Simulation summary

Measurements on ZnS (β, F-43m) find a band gap of 3.6 eV (0 K). ZnS in P3m1 was studied in MS1, where its theoretical direct gap E_g,dir equals 2.722 eV. Within WC, AlB4N5 in I-4 is found to have a theoretical direct gap E_g,dir of 4.587 eV. Within HSE06@PBE, NaCaHfNbO6 in F-43m (in the unit cell of NaSrHfNbO6) is found to have a theoretical direct gap E_g,dir of 4.409 eV. Within HSE06+D3, C14H10 in P2_1 is found to have a theoretical direct gap E_g,dir of 3.713 eV. SbIn3Te6 in P2_1/m was studied in HSE06, where its theoretical direct gap E_g,dir equals 1.093 eV. When SiC (3C, F-43m) is measured, the smallest direct gap is 6.0 eV (298 K). Within LDA, 2H-SiC in P6_3mc is found to have a theoretical direct gap E_g,dir of 3.938 eV. CsPbBr3 in Amm2 was studied in HSE06@PBE, where its theoretical direct gap E_g,dir equals 2.239 eV. Within HSE06, ordered ZnS0.25Te0.75 in P3m1 is found to have a theoretical direct gap E_g,dir of 1.404 eV.